Task: estimate the r2SCAN result for NiRu₃Mo₂ [P-6m2, #187] (remark: doubtful).
Answer: G_Hill 113.9 GPa, Young's modulus (Voigt–Reuss–Hill average) 299.8 GPa, single-crystal elastic constant C11 427.9 GPa, single-crystal elastic constant C12 204.4 GPa, single-crystal elastic constant C13 174.0 GPa and single-crystal elastic constant C33 478.8 GPa

Q: What does r2SCAN give for an Al₂Ti(001) slab [I4₁/amd, #141] (12.1 Å film)?
A: The γ_surf is 1.7 J m⁻².

Task: estimate the HSE06 result for a Co₂Sc₇S₂(010) slab [Imm2, #44] (20.3 Å film).
Answer: E_vac − E_F 3.6 eV

Q: What does r2SCAN+rVV10 give for CdRb₂F₄ [I4/mmm, #139]?
A: The orientationally averaged effective hole mass (harmonic average) is 0.979 mₑ.

Task: estimate the r2SCAN+SOC result for Rh₃Ir [I4/mmm, #139].
Answer: electronic density of states near the Fermi level (within about 0.2 eV) 1.129 states/eV per atom and Fermi-surface average of v_F 4.631 10⁵ m/s

Q: What does PBEsol give for a SnPd₃Mg₂(10-10) slab [P-3m1, #164] (7.8 Å film)?
A: The E_vac − E_F is 3.9 eV.

Task: estimate the r2SCAN result for BaEr2NiO5 [Immm].
Answer: magnetic moment per atom 0.9 Bohr magnetons per atom

Q: What does PBEsol give for lanthanum replacing calcium (La_Ca) in PtCaSiGe₂ [I4mm, #107] (20% La)?
A: The electronic density of states near the Fermi level (within about 0.4 eV) is 0.314 states/eV per atom.